We ran at 0 K, r2SCAN on K3TlAl4Te8 [Cc] and found that its clamped n³r in the best direction is 75.8 pm/V and its largest clamped n³r over the permittivity along the field is 8.24 pm/V.